First-principles data

monoclinic HfO2 (P21/c), vanadium (V, which isn't a vacancy) on Hf's site, charge -1, spin 1, about C1 symmetry
functional: HSE06
total spin-up minus spin-down population of the Hf atoms: 0.02 electrons
total spin-up minus spin-down population of the O atoms: 0.09 electrons
total spin-up minus spin-down population of the V atoms: 1.89 electrons